orthorhombic calcium hafnium oxide, start: r²SCAN / GW (G0W0@r2SCAN) / computed band gap 6.9 eV
trigonal gallium phosphate (0001) with a hexagonal cobalt(0001) overlayer / r2SCAN+rVV10 / shortest distance across 1.98 Å / interface dipole -1.11 eV
indium arsenide/Al₀.₆₈₇₅Ga₀.₃₁₂₅As₀.₂₅Sb₀.₇₅ heterojunction, coherently strained to (001)-oriented InP / HSE06 + spin-orbit coupling / electron barrier from the first layer into the second 1.15 eV / hole barrier from the first layer into the second -0.248 eV / computed first layer's gap 0.319 eV / computed second layer's gap 1.22 eV
cubic barium fluoride (110) with a B1 lithium fluoride (100) overlayer / r2SCAN+rVV10 / work of separation 0.371 J/m² / shortest distance across 1.93 Å / interface dipole 0.846 eV
cubic zinc selenide (110) grown on tetragonal copper aluminum disulfide (101) / r2SCAN+rVV10 with HSE06 band edges / valence offset (film less substrate) -0.270 eV / conduction offset (film less substrate) -1.06 eV
NaCuTa₂O₆ (P4₂/nmc), (211) surface / r2SCAN meta-GGA (remark: may be polar) / surface energy 1.3 J/m²
tetragonal NbPd₃(112) with a cubic calcium(110) overlayer, lattice match 3 / r2SCAN+rVV10 / work of separation 2.27 J/m² / shortest distance across 2.51 Å / contact potential -2.00 eV
cubic lutetium titanate (110) with a cubic yttrium dititanate (110) overlayer / r2SCAN+rVV10 / work of separation 2.66 J/m² / shortest distance across 1.94 Å / interface dipole -0.181 eV